MACE-MPA-0 (machine-learned potential) gives AuMg₅ in #123 a lowest optical phonon at the zone centre (negative if imaginary) of 70.67 cm⁻¹.